DFT results

| Crystal | Symmetry | System | Functional | Result |
|---|---|---|---|---|
| Ag5In2Sn | Pmmm | neutral antisite Ag on the Sn sublattice (Ag_Sn), 32-atom cell, from the pure elements | r²SCAN | formation energy -0.40 eV |
| Ta2Se | P4/nmm | sheet, 1 layer | r2SCAN+D3(BJ) | density of states within about 0.2 eV of the Fermi level 0.678 states/eV per atom |
| Mg3WRh4(100) slab | I4/mmm | 4.3 Å film | r²SCAN | work function 4.03 eV |
| TaNb2MoGe8 | Pm | Al-on-Ge substitution (Al_Ge) (site 1 of 8), 1 in 16 | PET-OMAD-S (machine-learned potential) | substitution energy 0.51 eV |